Calculated properties

## bulk LaF3 in P-3c1, etch reaction LaF3(s) + Hacnac(g) → LaF2(acnac)(g) + HF(g) (acnac = 4-iminopent-2-en-2-olate)
rev-vdW-DF2//r²SCAN+rVV10 results
remark: only r2SCAN+rVV10 has a lab check's verdict
overall reaction energy per atom removed: 3.99 eV

## bare NiAl(110), surface Al atom (bonded to 6 Ni and 3 Al, and to Cl and P of the adsorbate; level with the adsorbate-free surface's top heavy atom) beside reacted PCl3 (split into P (on Al and Ni) and 3 × Cl (on Al and Ni)), coverage 1.08 per nm²
RPBE ΔSCF on r²SCAN+rVV10 geometries results
remark: its lab check passed, but had no case like this; other products may be lower
core-level Al 2p3/2 binding-energy shift (relative to the substrate's own line): 0.68 eV

## Ir in Fm-3m, #225, constant hydrostatic P = 4 GPa, tension ∥ [111], other σ_ij relaxed, σ and ε referenced to the state under P alone
r2SCAN results
remark: not checked against measurements; in r2SCAN an instability sets in before the peak
ideal tensile strength (first peak of the true stress): 53.6 GPa
engineering tensile strain at the peak stress: 17.5 %

## clean (100) surface of TiN, surface Ti atom (bonded to 5 N, and to O of the adsorbate; 0.5 Å above the adsorbate-free surface's top heavy atom) beside reacted N2O (split into N2 (on Ti) and O (on Ti)), coverage 0.86 × 10¹⁴ cm⁻²
PBEsol ΔSCF on r²SCAN+rVV10 geometries results
remark: its lab check passed, but had no case like this; its calibration, in a metal, may not carry over; other products may be lower
core-level Ti 2p3/2 binding energy (from the Fermi level, calibrated to one measured line): 454.99 eV

## gas-phase dissociation SnH2(vinyl) → SnH2 + C2H3
r²SCAN-D4//ωB97X-D3(BJ) results
remark: not checked against measurements
bond dissociation energy at 0 K: 2.04 eV

## an isolated pair of neutral Cr atoms, lowest electronic state found, head-on collision, by centre-of-mass energy
scalar-relativistic MP2 results
remark: not checked against measurements; far from CCSD(T), as second order isn't enough
distance of closest approach (at 3 eV): 1.530 Å
distance of closest approach (at 30 eV): 1.039 Å

## the gas-phase reaction Ir(thd)(CO)2 → Ir(CO)2 + thd, thd: 2,2,6,6-tetramethyl-3,5-heptanedionato
a collision-limit estimate on ωB97M(2)//PBE0-D3(BJ) results
remark: not checked against measurements; spin-orbit coupling is treated only roughly
log10 of an upper bound on the high-pressure rate constant in s⁻¹ (200 °C): -30.5
log10 of an upper bound on the high-pressure rate constant in s⁻¹ (300 °C): -21.5
log10 of an upper bound on the high-pressure rate constant in s⁻¹ (400 °C): -15.1

## hydroxylated monoclinic HfO2(-111), with 2.3 terminal OH and 2.3 bridging OH per nm², surface O atom (bonded to 2 Hf, and to Hf of the adsorbate; 0.6 Å below the adsorbate-free surface's top heavy atom) beside the adsorbed product of the step O-H* + HfCl4 → O-HfCl3* + HCl, coverage 0.76 per nm²
r²SCAN+rVV10 results
remark: the product may have lower forms
shortest bond length O-Hf: 2.11 Å
longest bond length O-Hf: 2.27 Å
bond length O-Hf (to the adsorbate): 2.00 Å

## otherwise clean 2×1-reconstructed Si(001) under an in-plane strain of +1.5%, reaction Cl* + H* → HCl(g) (recombinative desorption) at neighbouring atoms of two dimers in one row (Si-Cl and Si-H), periodic surface cell, 2.44 nm²
HSE06-D3(BJ)//r²SCAN+rVV10 results
remark: r2SCAN+rVV10 missed its lab check on barriers; no saddle was found
activation barrier: 2.73 eV

## gaseous GaCl(OSiMe3), name: chloro(trimethylsiloxo)gallium
ωB97M-V//ωB97X-D3(BJ) results
remark: not checked against measurements
adiabatic electron affinity: 2.96 eV

## alpha-Al2O3 in R-3c, Ir on Al's site, net spin 0 μB at charge 0 and 1 μB at charge -1
HSE06 results
remark: such values missed their lab check
emission width at 0 K (hole capture at charge -1): 0.81 eV

## non-crystalline InGaZnO4, O atom (bonded to 1 In and 2 Ga; 3.87 Å from the defect) at interstitial H (charge -1; as a hydroxyl; nearest metals Ga at 2.5 Å, Zn at 2.7 Å, In at 3.0 Å, In at 3.2 Å and Zn at 3.6 Å)
r2SCAN results
remark: such values missed their lab check; a learned potential made the glass; metals trap two of the electrons, and in HSE06 such forms are almost never as stable as charge +1; includes a lasting rearrangement of the glass
quadrupole coupling C_Q of ¹⁷O: 5.55 MHz
field-gradient asymmetry η: 0.22

## amorphous In-Ga-Zn-O (In:Ga:Zn = 1:1:4), Ga atom (neighbours O at 1.83, 1.86, 1.87 and 1.90 Å; nearest metal In at 3.08 Å; 2.41 Å from the defect) at interstitial H (charge +1; as a hydroxyl; nearest metals Ga at 2.4 Å, Zn at 2.6 Å, In at 2.6 Å, Ga at 3.1 Å and Ga at 3.5 Å)
LAK ΔSCF on r²SCAN geometries results
remark: not checked against measurements; a learned potential made the glass; without the cell's charged background, about 0.2 eV higher per unit of positive charge
core-level Ga 2p binding-energy shift (relative to its element's mean in the defect-free film): 0.61 eV

## In-substituted wurtzite Al0.83Sc0.17N (2.08% cation-site substitution), cell relaxed to zero stress, single Al39Sc8InN48 SQS, all units switched together via the layered hexagonal phase
LDA results
remark: not checked against measurements
switching barrier: 124.2 meV per formula unit
energy of the reversed state relative to the start, with the dopants left in place: 1.3 meV per formula unit
spontaneous polarization (half the charge switched along c): 124.7 μC/cm²

## hexagonal GaN, Fe_Ga, uncharged, 5 unpaired e⁻
r2SCAN results
displacement of Fe from the lattice site: 0.00 Å

## clean (110) surface of tungsten, reaction [S]* + Hf(NMe2)4 → NMe2* + [S]Hf(NMe2)3* (Hf(NMe2)4 = tetrakis(dimethylamido)hafnium) at a full inhibitor layer of benzenethiol (bound by PhSH → C6H5* + S* + ½ H2; 2.0 per nm²), 1.48 nm² supercell, gas pressure 10 Pa
transition-state theory on optB88-vdW//r²SCAN+rVV10 results
remark: not checked against measurements; an unconfirmed saddle; the product can fall back, so it assumes a further step that takes 1 s; with estimated vibrations
log10 of the net rate per site in s⁻¹, ignoring competing reactions (150 °C): -15.6
log10 of the net rate per site in s⁻¹, ignoring competing reactions (250 °C): -16.3
log10 of the net rate per site in s⁻¹, ignoring competing reactions (350 °C): -16.8

## elementary step CH2C(O)CHCHC(CC)CC* + * → CH2C(O)CHCC(CC)CC* + H* on Ru(10-11)
RPBE//rev-vdW-DF2 results
activation barrier from the adsorbed reactant: 0.96 eV

## dissociation of an isolated As(O)H2 molecule into As(O)H and H⁻ upon capture of a free electron
B2GP-PLYP-D3(BJ)//ωB97X-D3(BJ) results
remark: not checked against measurements
thermochemical threshold energy at 0 K: 0.90 eV

## β-ZrF4(100) carrying one extra ZrF4 formula unit, reaction Zr* + 4 F* + 2 NH3(g) → ZrF4(NH3)2(g) at the added Zr atom (originally bonded to 6 F), 1.54 nm^2 surface supercell
ωB97M-V//r²SCAN+rVV10 results
remark: not checked against measurements
overall reaction energy per atom removed: 0.14 eV

## clean (111) surface of copper, reaction RuO4 → RuO3* + O* at a full inhibitor layer of CF3COOH (bound by CF3COOH → C2O2F3* + ½ H2; 6.1 per nm²), less one molecule per cell,, 1.48 nm² supercell, gas pressure 10 Pa
transition-state theory on rev-vdW-DF2//r²SCAN+rVV10 results
remark: not checked against measurements; its electronic state is in doubt; the inhibitors move aside, over an unknown barrier; the product can fall back, so it assumes a further step that takes 1 s; with estimated vibrations
log10 of the net rate per site in s⁻¹, ignoring competing reactions (150 °C): -7.1
log10 of the net rate per site in s⁻¹, ignoring competing reactions (250 °C): -5.6
log10 of the net rate per site in s⁻¹, ignoring competing reactions (350 °C): -4.6

## β-Ga2O3:Br (C2/m) with [Br] = 1.6×10²¹ cm⁻³ (2.78% of the O sites), periodic array of neutral dopants, site beside 3 Ga (1 of them tetrahedral), at the undoped r2SCAN lattice, no spin-orbit coupling
HSE06 on r²SCAN geometries results
remark: not checked against measurements; forms that distort the whole host were lower
dopant scattering potential for electrons (rms matrix element times cell volume, between states 0.67 Å⁻¹ apart and 1.21 eV from the band edge): 66 eV Å³

## dissociation of adsorbed PH into H and P adatoms on Si-terminated PtSi(011) (lattice constants b < a < c)
RPBE//rev-vdW-DF2 results
activation barrier from the adsorbed reactant: 0.57 eV

## reaction in which aqueous H2O2 retains its O–O bond while splitting the Ge–N bond of a Ge(OH)3-NH2 cluster mimicking an oxidized germanium nitride surface, associative attack at 1 molar etchant, with 3 more water molecules included explicitly
LC-ωPBE-D3(BJ)/SMD//B3LYP-D4 results
remark: this method missed its lab check
Gibbs energy of the third intermediate relative to the separated reactants (adduct, 25 °C): 19.9 kJ/mol
Gibbs energy of the fourth transition state relative to the separated reactants (Ge-O breaks, 25 °C): 25.8 kJ/mol
Gibbs energy of the fourth intermediate relative to the separated reactants (adduct, 25 °C): -14.6 kJ/mol
Gibbs energy of the fifth transition state relative to the separated reactants (Ge-N breaks, 25 °C): 26.2 kJ/mol
Gibbs energy of the product complex relative to the separated reactants (25 °C): -3.7 kJ/mol

## reaction MoCp(CO)2(NO)* + O* → Mo(CO)2(NO)* + cyclo[CH(O)CHCHCHCH]* on Mo(111)
harmonic transition-state theory on r²SCAN+rVV10//rev-vdW-DF2 results
remark: the same calculation in rev-vdW-DF2 missed its lab check on barriers; only an estimate, as no saddle converged
log10 of the forward rate constant in s⁻¹ (200 °C, per site at unit coverages): -12.8
log10 of the forward rate constant in s⁻¹ (300 °C, per site at unit coverages): -8.5
log10 of the forward rate constant in s⁻¹ (400 °C, per site at unit coverages): -5.4
log10 of the backward rate constant in s⁻¹ (300 °C, per site at unit coverages): 2.3